First-principles data

Compound & System & Theory & Reacting H-N distance at the transition state (shorter of two) [Å] & Reacting H-N distance at the transition state (longer of two) [Å] & Reacting Mo-N distance at the transition state (shorter of two) [Å] & Reacting Mo-N distance at the transition state (longer of two) [Å] \\
\hline
clean (110) facet of W & reaction [C6H5N]H* + Mo(NtBu)2(NMe2)2 → [C6H5N]Mo(NtBu)2(NMe2)* + HNMe2 (Mo(NtBu)2(NMe2)2 = bis(tert-butylimido)bis(dimethylamido)molybdenum) at a full inhibitor layer of aniline (bound by aniline → C6H6N* + ½ H2; 2.7 per nm²), less one molecule per cell,, simulation cell cross-section 1.48 nm² & r²SCAN+rVV10 & 1.17 & 1.49 & 2.15 & 4.27 \\